{"compound": "LaNiCuSi₂ (100)", "space_group": "I-4m2, No. 119", "system": "6.1 Å thick layer", "method": "r²SCAN+SOC", "density of states within about 0.2 eV of the Fermi energy [states/eV per atom]": 0.654}
{"compound": "Ba3Pd2Ga2", "space_group": "Immm", "system": "(010) surface, 9.8 Å film", "method": "HSE", "density of states within about 0.2 eV of the Fermi energy [states/eV per atom]": 0.628}
{"compound": "Sc₂ZnN (001)", "space_group": "Cmcm, No. 63", "system": "6.6 Å thick layer", "method": "r²SCAN", "density of states within about 0.2 eV of the Fermi energy [states/eV per atom]": 0.823}
{"compound": "HfRuSi", "space_group": "Pnma", "system": "(100) surface, 15.9 Å film", "method": "r²SCAN", "density of states within about 0.2 eV of the Fermi energy [states/eV per atom]": 0.519}
{"compound": "Hf5CoZn4", "space_group": "P4/mmm", "system": "(110) surface, 4.6 Å film", "method": "v2-sregTM", "density of states within about 0.2 eV of the Fermi energy [states/eV per atom]": 1.070}
{"compound": "LaIrAl₂ (001)", "space_group": "Cmcm, No. 63", "system": "3.7 Å thick layer", "method": "GGA-PBEsol", "density of states within about 0.2 eV of the Fermi energy [states/eV per atom]": 1.083}
{"compound": "TiMo₈ (010)", "space_group": "C2/m, No. 12", "system": "6.6 Å thick layer", "method": "r²SCAN", "density of states within about 0.2 eV of the Fermi energy [states/eV per atom]": 0.970}
{"compound": "MgInSnBi (110)", "space_group": "P4mm, No. 99", "system": "9.7 Å thick layer", "method": "r²SCAN", "remark": "doubtful", "density of states within about 0.2 eV of the Fermi energy [states/eV per atom]": 0.349}
{"compound": "CoNi₂Cu (100)", "space_group": "I4/mmm, No. 139", "system": "5.2 Å thick layer", "method": "DFT-LDA", "density of states within about 0.2 eV of the Fermi energy [states/eV per atom]": 1.417, "degree of spin polarisation around EF [%]": -75.69, "max. atomic spin moment ms [μB]": 1.777}
{"compound": "MgPt₂Zn₂Ga₂ (11-20)", "space_group": "R-3m, No. 166", "system": "10.8 Å thick layer", "method": "r²SCAN", "density of states within about 0.2 eV of the Fermi energy [states/eV per atom]": 0.375}
{"compound": "AuCu", "space_group": "I4₁/amd, No. 141", "method": "rev-vdW-DF2", "density of states within about 0.2 eV of the Fermi energy [states/eV per atom]": 0.291, "average electron speed at the Fermi level [10⁵ m/s]": 11.14}
{"compound": "Ru2AuAl3", "space_group": "P4/mmm", "system": "(110) surface, 4.3 Å film", "method": "DFT-LDA", "density of states within about 0.2 eV of the Fermi energy [states/eV per atom]": 0.884}
{"compound": "Ca2Mg3Ir", "space_group": "P63/mmc", "system": "(10-10) surface, 5.1 Å film", "method": "r²SCAN", "remark": "doubtful", "density of states within about 0.2 eV of the Fermi energy [states/eV per atom]": 0.732}
{"compound": "SrAuP", "space_group": "I4₁md, No. 109", "method": "SG4", "density of states within about 0.2 eV of the Fermi energy [states/eV per atom]": 0.273}
{"compound": "SrMgAg₂In₂", "space_group": "P-3m1, No. 164", "method": "HSE", "density of states within about 0.2 eV of the Fermi energy [states/eV per atom]": 0.361}
{"compound": "WRhPt", "space_group": "I4mm", "method": "DFT-LDA", "density of states within about 0.2 eV of the Fermi energy [states/eV per atom]": 0.746, "average electron speed at the Fermi level [10⁵ m/s]": 5.094}